tetragonal Li2PtH4 in I4/mmm / r2SCAN meta-GGA / average electron effective mass: 0.38 m₀
orthorhombic Na4(SeO4)2·3H2O in Fdd2 / r2SCAN meta-GGA / average electron effective mass: 0.59 m₀
orthorhombic BiCrO4 in Cmcm / r2SCAN+U / average electron effective mass: 5.00 m₀
monoclinic Cs2PbNpS4 in P2/m / r2SCAN+rVV10 / average electron effective mass: 12.00 m₀
triclinic C6H12N2O7Te in P-1 / r2SCAN+rVV10 / average electron effective mass: 1.90 m₀
rhombohedral PbTi(BO3)2 in R-3 / r2SCAN meta-GGA / average electron effective mass: 3.90 m₀
cubic Be4WO7 in F-43m / r2SCAN meta-GGA / average electron effective mass: 1.40 m₀
rhombohedral NaPuS2 in R-3m / r2SCAN meta-GGA / average electron effective mass: 11.00 m₀
orthorhombic K2MgBeP2 in Ibam / r2SCAN+rVV10 / average electron effective mass: 0.47 m₀
orthorhombic Pb3ZrF10 in Cmcm / r2SCAN meta-GGA / average electron effective mass: 1.40 m₀
Ge3Te2Se in P3m1 / r2SCAN+rVV10 / average electron effective mass: 0.19 m₀
triclinic C19H15N3O3 in P-1 / r2SCAN+rVV10 / average electron effective mass: 7.30 m₀
rhombohedral Tl2BaMo2O8 in R-3m / r2SCAN meta-GGA / average electron effective mass: 2.50 m₀
RbTlZrS3 in P21/m / r2SCAN+rVV10 / average electron effective mass: 1.40 m₀
monoclinic IrAsS4 in C2/m / r2SCAN+rVV10 / average electron effective mass: 0.25 m₀
monoclinic sodium hexachloropalladate(IV) in P21/c / r2SCAN meta-GGA / average electron effective mass: 2.70 m₀
tetragonal CoGaCrO4 in P4122 / r2SCAN+U / average electron effective mass: 1.70 m₀
NaSnMoF6 in P-31c / r2SCAN+U / average electron effective mass: 0.93 m₀
monoclinic SmHoCl3 in C2/m / r2SCAN+rVV10 / average electron effective mass: 1.60 m₀
cubic Cs2HgPo in Fm-3m / r2SCAN+rVV10 / average electron effective mass: 0.32 m₀
TlCdBr3 in Pnma / r2SCAN+rVV10 / average electron effective mass: 0.68 m₀
monoclinic ZnMoO4·H2O in C2/c / r2SCAN meta-GGA / average electron effective mass: 1.60 m₀
Lu2Mo3O12 in Pbcn / r2SCAN meta-GGA / average electron effective mass: 2.00 m₀
triclinic RbNpH2Br8 in P-1 / r2SCAN+rVV10 / average electron effective mass: 17.00 m₀